Crystal & Space group & Method & ρ [g/cc] & Signed distance to the hull of all other phases (positive above) [meV atom⁻¹] \\
\hline
La2Mo2O7 & Pnnm & r²SCAN+U & 6.56 & 67 \\